With rev-vdW-DF2, we obtain for SiCH3 adsorbed on Si-terminated NbSi2(10-12) precovered with 9.8 C per nm² (1.53 nm² cell) (remark: the surface itself rearranges; the layer rearranges into a lower form than its reference; the search may have missed a lower arrangement of the layer; may include a further rebuilding of the surface; the layer is metastable) a minimum Si-Si bond length between adsorbate and surface of 2.29 Å, a C-H bond length of the adsorbed species of 1.10 Å and a C-Si bond length of the adsorbed species of 1.88 Å.
Calculations on SiH3SiHSiH3 adsorbed on Ni/Si-terminated NiSi(111) precovered with 1.9 (EtCp) per nm² (1.54 nm² cell) with rev-vdW-DF2 yield a minimum Si-Si bond length between adsorbate and surface of 2.37 Å, a length of the longest Si-H bond within the adsorbed species of 1.51 Å and a longest intra-adsorbate Si-Si bond length of 2.36 Å.